DFT results

| formula | space group | system | functional | remark | formation energy in the +3 charge state with the Fermi level at the valence band maximum [eV] | formation energy in the +2 charge state with the Fermi level at the valence band maximum [eV] |
|---|---|---|---|---|---|---|
| ceria (CeO2) | Fm-3m | interstitial Ru, in the growth that favours it most, with chemical potentials relative to the elements of 0 eV for Ru | r2SCAN with HSE06 band edges | a lower state may be missing; not checked against measurements | -4.37 | -2.16 |